Si dangling bond (backed by two O and one Si) with added F near the interface of SiO2 on Si(110), 1.4 Å into the a-SiO2 from interface 1 by r²SCAN (remark: one site in one model; the site was built around H, so may be tight; a lower structure may be missing; not checked against measurements) => energy released on trapping interstitial fluorine from 7.8 Å inside the silicon (positive if bound, Fermi energy at the silicon valence band top) 3.34 eV, binding energy Eb vs. F_i located 7.8 Å into the Si (EF at mid-gap of Si, positive = bound) 4.01 eV, binding energy with respect to the fluorine interstitial 7.8 Å deep in the silicon (positive when bound) for a Fermi level at the silicon conduction band edge 4.01 eV